Calculated properties

Crystal & Space group & System & Method & Ionization potential [eV] & measured \\
\hline
MgHg₂Te₃ (1 0 0) surface & I4̄m2 & 9.2 Å slab & r2SCAN & 5.4 & - \\
BaSrZnAs₂ (112̄0) surface & P3m1 & 4.4 Å slab & PBEsol & 3.0 & - \\
ordered W₀.₅Mo₀.₅Se₂ & - & ultrathin sheet & PBEsol & 5.0 & - \\
rock-salt PbTe & Fm-3m & (110) surface, 4.6 Å film & PBE & 4.5 & PbTe (Fm-3m): ionisation energy 5 eV (sum of gap and electron affinity) \\